Simulation summary

Sn2ZnMgP4O16 (C2/m), ε_biax = +3% in the (001) plane
functional: DFT-r2SCAN
longest O–X distance (X = first-shell neighbor): 1.574 Å
(001) out-of-plane strain: -1.044 %

TeSe3O (P1)
functional: DFT-PBEsol
longest O–X distance (X = first-shell neighbor): 2.160 Å

TiRuBi2O6 (C2/m), P = 16 GPa
functional: DFT-r2SCAN
longest O–X distance (X = first-shell neighbor): 1.967 Å
volume change: -9.100 %

montroydite (mercury(II) oxide) (Pnma), -1.5% uniaxial strain parallel to [100]
functional: r²SCAN+D3(BJ)
longest O–X distance (X = first-shell neighbor): 2.060 Å
mean transverse strain ε_trans: 0.691 %

lithium tantalate (Pnma), P = 12 GPa
functional: DFT-HSE06
longest O–X distance (X = first-shell neighbor): 2.117 Å
volume change: -17.36 %

orthorhombic LaTiO3 (Pnma), -0.8% uniaxial strain along [001]
functional: DFT-r2SCAN
longest O–X distance (X = first-shell neighbor): 2.016 Å
mean transverse strain ε_trans: 0.292 %

V2MgO5 (Cmcm), +2.4% uniaxial strain parallel to [001]
functional: DFT-r2SCAN
longest O–X distance (X = first-shell neighbor): 2.024 Å
mean transverse strain ε_trans: -0.729 %

C12H8O4S4 (C2221)
functional: r²SCAN+D3(BJ)
longest O–X distance (X = first-shell neighbor): 1.449 Å

BiInO3 (Pna21), +1.5% biaxial strain in the (100) plane
functional: DFT-r2SCAN
longest O–X distance (X = first-shell neighbor): 2.494 Å
(100) out-of-plane strain: -1.421 %

brownmillerite dicalcium aluminate, P = 4 GPa
functional: DFT-HSE06
longest O–X distance (X = first-shell neighbor): 1.878 Å
volume change: -2.463 %

SiO2 (P212121), -1% biaxial strain in the (001) plane
functional: DFT-PBEsol
longest O–X distance (X = first-shell neighbor): 1.621 Å
(001) out-of-plane strain: -0.169 %

aluminium arsenate (C2221), ε_biax = -3% in the (001) plane
functional: DFT-HSE06
longest O–X distance (X = first-shell neighbor): 1.747 Å